DFT results

[RPBE] WMo2 (001) (space group Fmmm) (remark: on (001), next to Mo): barrier to splitting adsorbed CO in RPBE = 1.06 eV, transition-state energy for splitting CO in RPBE = -0.47 eV, energy of CO's fragments side by side in RPBE = -2.12 eV